Calculations on hole-type charge carriers in monoclinic As1 Ba1 O6 V1 (P21/c) with r2SCAN+SOC yield a peak thermoelectric power factor per relaxation time at 600 K of 11 ×10¹⁰ W/(m K² s) and a peak thermoelectric power factor per relaxation time at 900 K of 9.9 ×10¹⁰ W/(m K² s).
With HSE06+SOC, we obtain for hexagonal S2 Sc1 Tl1 (P63/mmc) an intrinsic conductivity per unit relaxation time (σ/τ) at T = 600 K of 3.7e-05 ×10¹⁸ per Ω m s.
With HSE06+SOC, we obtain for hole-type charge carriers in α-Y2TiO5 a peak thermoelectric power factor per relaxation time at 900 K of 26 ×10¹⁰ W/(m K² s).
With r2SCAN, we obtain for orthorhombic Ba1 In1 Sr2 (Immm) a zz component of the In electric-field-gradient tensor in its principal axis system of -6.13 ×10²¹ V/m², an EFG asymmetry parameter η at the In site of 0.75, an absolute value of eQV_zz/h at the indium nucleus of 114 MHz and a frequency of the uppermost In NQR line of 18.2 MHz.
Calculations on holes in Cu2SiO3 (Imm2) with HSE06+SOC yield a S (300 K, doping 1e+18 cm⁻³) of 728 μV/K, a S (300 K, doping 1e+19 cm⁻³) of 530 μV/K, a S (300 K, doping 1e+20 cm⁻³) of 335 μV/K and a S (300 K, doping 1e+21 cm⁻³) of 162 μV/K.
With HSE06+SOC, we obtain for hole-type charge carriers in orthorhombic CdC2H3PO3·H2O (Pmn21) a S (300 K, doping 1e+18 cm⁻³) of 633 μV/K, a S (300 K, doping 1e+19 cm⁻³) of 434 μV/K, a S (300 K, doping 1e+20 cm⁻³) of 239 μV/K and a S (300 K, doping 1e+21 cm⁻³) of 64 μV/K.
With r2SCAN, we obtain for alpha-quartz BeF2 (P3121) (at 300 K) a phonon frequency at which cumulative κ_lat reaches 50% of the total of 83 1/cm.
With r2SCAN+SOC, we obtain for trigonal C2 Ga2 Mn1 Ta3 (P3m1) a MCA constant of 0.40 MJ/m³, an E_MAE of 0.27 meV per magnetic atom, a μ₀H_a of 3.2 T, a magnetic hardness parameter κ of 2.24 and an upper limit of the energy product of 20 kJ/m³.
With r2SCAN, we obtain for the 189Os Mössbauer parameters of tetragonal Ba2 Cu1 O6 Os1 (I4/mmm) an eQV_zz(Os) of -6.23 mm/s, a zz component of the Os electric-field-gradient tensor in its principal axis system of -8.74 ×10²¹ V/m² and an EFG asymmetry parameter η at the Os site of 0.00.
With r2SCAN, we obtain for monoclinic K3 Na1 O8 Tc2 (C2/m) a paramagnetic Curie temperature θp of 4.3 K.
Calculations on a film of cubic Ge(110) on tetragonal Ga2AsP(112) [zincblende (110)], fit 2 with HSE06 (remark: not checked against measurements) yield a barrier height for electrons going from Ga2AsP to Ge of -0.29 eV.
With r2SCAN, we obtain for cubic B6 O12 S1 Zn4 (I-43m) (for T = 600 K) a % of heat-carrying phonon scattering from 4ph processes of 9 and a 100 × κC/(κP + κC) of 7.
With r2SCAN, we obtain for rhombohedral Cr2 Ni15 Y2 (R-3m) an Y 4d partial density of states at the Fermi level per eV per Y atom of 0.27, a Cr 3d partial density of states at the Fermi level per eV per Cr atom of 0.84 and a Ni 3d partial density of states at the Fermi level per eV per Ni atom of 0.96.
With r2SCAN+rVV10, we obtain for a TaN(110) contact to single-layer SnSe (remark: the sheet didn't stay whole) an interlayer distance of 2.125 angstrom.
With r2SCAN, we obtain for CrSi on AlGaN2(0001) an interfacial energy γ of 1.60 J m-2.
With r2SCAN+SOC, we obtain for tetragonal Cr1 Hf2 Pd1 (P4/mmm) a MCA constant of 0.14 MJ/m³ and an E_MAE of 0.061 meV per magnetic atom.